{"formula": "A-site-ordered perovskite PrCu3Mn4O12", "xc": "r²SCAN+U", "d_NN(Mn–O) [Å]": 1.93, "d_NN(Cu–O) [Å]": 1.97, "d_NN(Pr–O) [Å]": 2.57}